{"formula": "Al10CuTa", "sg": "No. 2", "case": "neutral vacancy on the aluminum sublattice (next to 10 Al, 1 Cu and 1 Ta), 36-atom cell, chemical potentials of the pure elements", "xc": "DFT (PBE)", "remark": "doubtful: it includes the strain energy of another functional's geometry", "defect formation energy [eV]": 0.50}
{"formula": "ZrS2", "sg": "P21/c", "xc": "AM05", "remark": "doubtful: it includes the strain energy of another functional's geometry", "formation energy per atom [eV/atom]": -1.57, "measured": "ZrS2 (P-3m1): formation enthalpy -138 kcal/mol (298 K)"}